Within PBEsol ΔSCF on r2SCAN+rVV10 geometries, an F atom (bonded to C; one of 6 alike) of intact adsorbed hexafluoroacetylacetone (enol) on uncovered (100) face of copper (coverage 0.99 × 10¹⁴ cm⁻²) (remark: its lab check passed, but had no case like this) is found to have a core-level F 1s binding energy (from the Fermi level, calibrated to one measured line) of 687.17 eV.